Ti₄MoSi₃ [#65], at 8 GPa; PBEsol; volume 13.8 Å³ per atom
LiRa₂ReO₆ [#225]; PET-MAD-S 1.6 (machine-learned potential); lowest optical phonon at the zone centre (negative if imaginary) 110.4 cm⁻¹
ZrTaNbReS₈ [#8]; r²SCAN+D3(BJ); density 5.734 g/cm³; mean distance to the nearest neighbour 2.447 Å; lattice constant a 25.19 Å; lattice constant b 3.314 Å; lattice constant c 5.750 Å; β of the conventional cell 102.9 °
MgPtF₆ [#163]; HSE06; calculated smallest direct gap 4.618 eV
NbRh [P4/mmm]; TM; formation energy -0.42 eV per atom
MgTiO3 [R-3], R-3 order with 62% unlike pairs; rigid-ion Morse (force field); energy relative to the R-3 order with 25% unlike pairs 104.6 meV/atom
Co₃Ni₃GeSi₅ [#25], -1% biaxial strain in the (001) plane; PBEsol; lattice constant a 2.835 Å; lattice constant b 3.314 Å; lattice constant c 14.29 Å; density 7.000 g/cm³; mean distance to the nearest neighbour 2.332 Å; shortest distance from Ge to its first shell of neighbours 2.335 Å
tetragonal Heusler Rh₂CoSb; PBEsol; volume 14.2 Å³ per atom
RuO₂ [#12], +0.5% biaxial strain in the (001) plane; r2SCAN; longest distance from O to its first shell of neighbours 2.001 Å; strain normal to the (001) plane -0.772 %
ordered InGaTe₁.₅Se₁.₅ [#8]; PET-OMat-S+D3(BJ) (machine-learned potential); volume 28.5 Å³ per atom
Sr₃N₂ [#12], +3% uniaxial strain along [100]; PBEsol; mean electron effective mass 0.22 electron masses
HfVCoSi₂ [#119]; LDA (remark: doubtful; without LO-TO splitting); highest zone-center phonon frequency 540 cm⁻¹